Calculated properties

r2SCAN+rVV10 gives orthorhombic Y4PoTe5 (space group Pmc2_1, no. 26) a volume of 30.5 Å^3/atom.
DFT-r2SCAN predicts that monoclinic cesium silver protactinium telluride CsAg2PaTe4 (space group C2/m, no. 12) has a volume of 36.1 Å^3/atom.